Calculations on Cs2AlGaF8 (I4/mmm) with PET-MAD-S 1.6+D3(BJ) (machine-learned potential) yield a bulk modulus of 60 GPa.
With SevenNet-l3i5 (machine-learned potential), we obtain for Rb2InBr5 (P4/mmm) a formation energy of -1.41 eV per atom.